Simulation summary

(110)-oriented rock-salt sodium chloride surface (No. 225), film thickness 7.9 Å / LAK / CBM depth below vacuum: 1.60 eV [measured: NaCl (rock salt, Fm-3m): electron affinity 0.5 eV (single crystal, from lowering of Na work function at Na colloids in NaCl, photoconductivity versus photoemission threshold)]
(010)-oriented GaCuSeTe surface (No. 9), film thickness 12.5 Å / PBE / CBM depth below vacuum: 4.15 eV
InGaSSe (R3m), sheet, 4 layers / HSE06@PBE (remark: doubtful) / CBM depth below vacuum: 5.33 eV
BN (Fmm2), sheet, 1 layer / rev-vdW-DF2 / CBM depth below vacuum: 1.69 eV [measured: BN (cubic, F-43m): electron affinity -0.3 eV]
(001)-oriented cadmium antimonide surface (No. 61), film thickness 4.4 Å / PBE / CBM depth below vacuum: 3.43 eV
aluminum tantalate, (001)-oriented film, roughly 10 angstroms thick / SCAN / CBM depth below vacuum: 3.73 eV
molybdenum ditelluride, neutral Te vacancy (V_Te) in a sheet, 36 atoms/cell / HSE06 (remark: doubtful) / CBM depth below vacuum: 3.90 eV
AlBN2, (11-20) film, about 7 Å thick, with As for the outermost N / PBE / CBM depth below vacuum: 3.80 eV
GeAsSe (No. 52), freestanding sheet, N = 2 layers / HSE06 / CBM depth below vacuum: 3.70 eV
(11-20)-oriented ordered AlP0.5As0.5 surface (No. 160), film thickness 5.9 Å / PBEsol / CBM depth below vacuum: 5.20 eV
hafnium zirconium sulfide (Hf2ZrS6) (No. 162), freestanding sheet, N = 2 layers / LDA / CBM depth below vacuum: 5.56 eV
scandium indium oxide (ScInO3) (No. 148), (0001)-oriented surface, film thickness 14.4 Å / LDA / CBM depth below vacuum: 3.57 eV
(110)-oriented Al3PN2 surface (No. 36), film thickness 15.1 Å / PBE / CBM depth below vacuum: 3.30 eV
InGaSe2 (P63mc), sheet, 3 layers / HSEsol (remark: doubtful) / CBM depth below vacuum: 4.21 eV
MgAs2O6 (P42/mnm), (100) surface, 6.7 Å film / PBEsol / CBM depth below vacuum: 6.20 eV
(001)-oriented gamma-stannous fluoride surface, film thickness 8.2 Å / LDA / CBM depth below vacuum: 2.50 eV
ordered WS0.5Se1.5 (No. 26), freestanding sheet, 1-layer / LDA (remark: doubtful) / CBM depth below vacuum: 4.06 eV
(11-20)-oriented SnPbSSe surface (No. 160), film thickness 4.3 Å / PBE / CBM depth below vacuum: 3.30 eV
gallium aluminum antimonide (GaAl2Sb3) (No. 44), (010)-oriented surface, film thickness 13.1 Å / r2SCAN / CBM depth below vacuum: 4.11 eV
(11-20)-oriented Sn2GePb surface (No. 156), film thickness 4.6 Å / PBE / CBM depth below vacuum: 4.12 eV
GeSi3 (P3m1), (11-20) surface, 3.8 Å film, hydrogen-capped / LDA / CBM depth below vacuum: 2.92 eV
In3Al2GaP3As3 (Cm), (010) surface, 18.4 Å film / revPBE / CBM depth below vacuum: 3.88 eV
K-Zn-Bi compound KZnBi (No. 129), (100)-oriented surface, film thickness 4.7 Å / HSE06+D3(BJ) / CBM depth below vacuum: 2.53 eV
(11-20)-oriented ordered Ga0.5Al0.5P surface (No. 156), film thickness 7.8 Å / PBEsol / CBM depth below vacuum: 3.88 eV